Calculated properties

uncoated rutile-phase GeO₂(110), ordered monolayer of the phosphonic acid C10H6F17O3P (R-PO(OH)2 → RPO3H* + H*, R = 1H,1H,2H,2H-perfluorodecyl, H* on a surface anion), 2-molecule cell, 2.24 molecules/nm² by optB88-vdW on rev-vdW-DF2 geometries (remark: not checked against measurements; sensitive to the slab's thickness; protons moved, so the layer isn't quite the equation's product) -> reaction energy per molecule (from the uncoated surface and the gas, negative if favourable) -4.16 eV
clean Ru(0001), band of the antisymmetric W-C stretch of C bonded to O and W (one mode per cell) at the reacting site before the step W(CO)5* → W(CO)4* + CO* (earlier: W(CO)6 dissociates at its bond to CO), supercell cross-section 1.0 nm² by r2SCAN+rVV10 -> mean length of the stretching bonds 2.034 Å, Cartesian force constant between the bond's two atoms (along the bond) 8.6 eV/Å², share of the named motion in the band 72 %
intermediate formed when TaBr₅ undergoes gas-phase ligand exchange with TiCl₄ to yield TaBr₄Cl and TiBrCl₃, singlet state, old and new bonds both present by ωB97M-V//ωB97X-D3(BJ) (remark: not checked against measurements) -> enthalpy at 298 K relative to the separated reactants -34.3 kJ/mol
amorphous TiSi2O6, one triplet O2 molecule, at one cell's bottleneck, in a ring of 3 Ti, 4 Si and 7 O atoms, centred 2.33 Å from the nearest atom of the undisturbed glass, closest contact O to O 2.46 Å by r2SCAN+rVV10 (remark: a learned potential made the glass; the search can miss sites where the gas takes an electron or reacts) -> length of the hop over the barrier 5.9 Å, largest net move of an atom of the glass in the hop over the barrier 0.7 Å, barrier of that single hop from its shallower side (at coarser settings) 0.62 eV, barrier of that single hop from its deeper side (at coarser settings) 0.71 eV
4H-SiC (space group P6₃mc), scandium on the silicon site adjacent to scandium on the silicon site, both defects at cubic (k) sites of the Si sublattice, net magnetic moment 0 μB at q = 0 and 1 μB at q = -1, not the lowest-energy form but a metastable one at q = -1 by HISS + one-dimensional multiphonon theory with HSE06 coupling (remark: the spin is unsure; may be a broken-symmetry spin state; from an extrapolated curve; near or past the s-wave limit, so it only shows fast capture; such values missed their lab check badly, and real capture can be far faster) -> direct multiphonon capture cross-section at 300 K (hole capture at charge -1) 1.2e-13 cm²
thermal ALD of copper on a Cu(111) surface from Cu(hfac)(vtms) (hfac = hexafluoroacetylacetonate, vtms = vinyltrimethylsilane) followed by H₂O₂, doses: 10 Pa for 2 s then 100 Pa for 10 s, with 5 s purges, hfac: hexafluoroacetylacetonate, vtms: vinyltrimethylsilane, SiC5H12 by a mean-field microkinetic model on r2SCAN+rVV10//rev-vdW-DF2 (worse than guessing on published processes) (remark: this model missed its lab check; a ligand's loss in the gas isn't simulated, so a lack of growth or a window may be false; the model has no sink for the precursor's carbon, so any that stays limits growth; saturation is unsure, as dense layers rebuild the surface) -> lowest temperature of the ALD window (scanned from 50 to 400 °C) 300 °C
clean TiO₂(110) (rutile), ligand transfer O* + PCl3 → O-PCl2* + Cl*, which hands Cl to a top Ti atom (originally bonded to 5 O), 1.15 nm^2 surface supercell by transition-state theory on rev-vdW-DF2//r2SCAN+rVV10 (remark: not checked against measurements; a higher saddle may lie on the way; a lower path may exist; a spin crossing wasn't calculated; its electronic state is in doubt; other bonds change too; sensitive to the slab's thickness; the saddle covers only a later part of the step) -> log10 of the rate of crossing the barrier in s⁻¹ (from the gas at 1 Torr, per free site, 150 °C) 3.0, log10 of the rate of crossing the barrier in s⁻¹ (from the gas at 1 Torr, per free site, 250 °C) 2.1, log10 of the rate of crossing the barrier in s⁻¹ (from the gas at 1 Torr, per free site, 350 °C) 1.5
TiCl₄ + CH₃CH₂OH → Ti(CH₃CH₂O)Cl₃ + HCl (gas-phase protonolysis) by CCSD(T)//ωB97X-D3(BJ) (remark: the same calculation in ωB97M-V missed its lab check on transition metals' reaction enthalpies) -> reaction enthalpy at 298 K -24.5 kJ/mol
gas-phase dissociative ionization e⁻ + MgPhCl → MgPh⁺ + Cl + 2 e⁻ by r2SCAN-D4//ωB97X-D3(BJ) (remark: not checked against measurements) -> thermochemical threshold energy at 0 K 11.45 eV
a-InGaZnO (In:Ga:Zn = 2:3:1), H atom (of a hydroxyl; nearest O at 1.023 and 1.49 Å; its O has Ga at 1.86 Å (which has 4 O), In at 2.11 Å (6 O)) at interstitial H (charge +1; as a hydroxyl; nearest metals Ga at 2.3 Å, In at 2.6 Å, In at 2.7 Å, In at 2.9 Å and In at 2.9 Å) by DFT-r2SCAN (remark: such values missed their lab check, which had only other elements; a learned potential made the glass) -> quadrupole coupling C_Q of ²H 0.143 MHz, field-gradient asymmetry η 0.18
Na and B co-doped wurtzite ZnO (4.17% and 4.17% of cation sites, respectively), zero stress, one Zn₄₄Na₂B₂O₄₈ SQS supercell, coherent switching path through the planar layered-hexagonal structure by DFT-r2SCAN (remark: not checked against measurements) -> switching barrier 132.1 meV per formula unit, energy of the reversed state relative to the start, with the dopants left in place 0.1 meV per formula unit, spontaneous polarization (half the charge switched along c) 86.8 μC/cm²
amorphous ternary oxide containing indium and gallium in a mole ratio of 2 to 1, O atom (bonded to 2 In and 2 Ga; 2.58 Å from the defect) at an O vacancy (charge +2; the missing O was bonded to 2 In and 1 Ga; nearest metals Ga at 2.6 Å, In at 2.6 Å, In at 2.8 Å, In at 3.2 Å and In at 3.4 Å) by LAK on r2SCAN geometries (remark: such values missed their lab check; a learned potential made the glass; includes a lasting rearrangement of the glass; the sign means little, as η is near 1) -> quadrupole coupling C_Q of ¹⁷O 1.90 MHz